r²SCAN+rVV10 run on alpha-cristobalite SiO2 (101) surface, single silanol coverage 4.9 /nm², reaction O-WF5* + N2H4 → O-WF4(NHNH2)* + HF (co-reactant's ligand exchange; following O-H* + WF6 → O-WF5* + HF; the grafted W is bonded to one O of the surface), 1.63 nm² cell finished: difference in zero-point energy between the transition state and the adsorbed state = -0.15 eV, zero-point correction to ETS, with the separated reactants as the zero of energy = 0.00 eV, ZPE correction to the adsorption energy of the unreacted adsorbed state = 0.15 eV, zero-point vibrational energy (ZPVE) correction to the reaction energy between separated reactants and separated products = -0.01 eV